1. MgZnO2 (Pmc21) with Hf on 3.12% of the Zn sites (6.6×10²⁰ cm⁻³), ordered alloy, periodic array of neutral dopants, at the undoped r2SCAN lattice, no spin-orbit coupling: LAK on r2SCAN geometries (remark: not checked against measurements) mean energy of the Hf d level in the conduction band relative to the VBM 6.13 eV, Hf d-band minimum in the conduction band (relative to E$_{V}$) 5.71 eV, high-energy edge of the hafnium d level in the conduction band, measured from the top of the valence band 6.66 eV, occupancy of the Hf d level in the conduction band 0.0 %, Hf contribution to the Hf d-derived level in the conduction band 42 %